{"formula": "a-InGaZnO (In:Ga:Zn = 3:1:1)", "case": "In atom (bonded to 6 O; 3.24 Å from the defect) at an O vacancy holding one H (charge -1; as H on metal; the missing O was bonded to 2 In and 2 Zn; nearest metals Zn at 1.7 Å, In at 1.9 Å, Zn at 2.2 Å, In at 2.4 Å and Zn at 3.3 Å)", "xc": "r²SCAN", "remark": "not checked against measurements; a learned potential made the glass; it may ionize in a larger cell; metals trap two of the electrons, and in HSE06 such forms are almost never as stable as charge +1; without the cell's charged background, about 0.2 eV higher per unit of positive charge; with the core hole its sign may differ", "initial-state In 1s binding-energy shift (relative to its element's mean in the defect-free film) [eV]": 0.07, "initial-state In 1s binding-energy shift (relative to the same atom without the defect) [eV]": -0.01}